Calculated properties

Compound  Symmetry  Method  Result
La8Ag2Al  C2/m  r2SCAN  intraband plasma frequency 2.44 eV; r.m.s. Fermi speed 2.95 ×10⁵ m/s; ρ<sub>0</sub> × λ 25.7 ×10⁻¹⁶ Ω m²; minimum unscreened plasma frequency 2.22 eV; maximum plasma frequency 2.59 eV; resistivity scaling figure of merit ρλ for the best axis 22.0 ×10⁻¹⁶ Ω m²
Cd2ScPaO6  R3  r2SCAN  mean Bader charge on cadmium atoms 1.29 e; mean Bader charge on scandium atoms 2.14 e; mean Bader charge on protactinium atoms 2.94 e; mean Bader charge on oxygen atoms -1.28 e